Simulation summary

| crystal | symmetry | method | density [g/cm³] | energy above competing phases [meV/atom] | cohesive energy [eV/atom] |
|---|---|---|---|---|---|
| K$_{2}$Fe$_{3}$S$_{4}$ | Ibam | r²SCAN | 3.23 | -7 | 4.00 |
| Cr$_{2}$AsP$_{3}$ | Pm | r²SCAN | 4.77 | 36 | 3.70 |